W3TaSe6Te2 [Pmm2, #25] by DFT-LDA (remark: doubtful) => density of states within about 0.4 eV of the Fermi level 0.278 states/eV per atom
GeSi5C5Sn [P3m1, #156] by revTPSS => density of states within about 0.4 eV of the Fermi level 0.121 states/eV per atom
SbB5N6 [P-6m2, #187] by PBE+D3(BJ) => density of states within about 0.4 eV of the Fermi level 0.136 states/eV per atom
La2NiAl8 [P4/mmm, #123] by GGA-PBEsol => density of states within about 0.4 eV of the Fermi level 0.398 states/eV per atom
simple cubic Ge [Pm-3m] by r2SCAN meta-GGA => density of states within about 0.4 eV of the Fermi level 0.445 states/eV per atom, highest zone-centre vibration of the computed cell 135.6 cm⁻¹
TaNbN2 [Amm2, #38], ordered, space group Amm2, 58% unlike pairs by DFT-LDA => density of states within about 0.4 eV of the Fermi level 0.099 states/eV per atom
MnP-type IrSi [Pnma, #62] by GGA-PBEsol => density of states within about 0.4 eV of the Fermi level 0.359 states/eV per atom
PdPt2Te3 [Cmc21] by GGA-PBE => density of states within about 0.4 eV of the Fermi level 0.554 states/eV per atom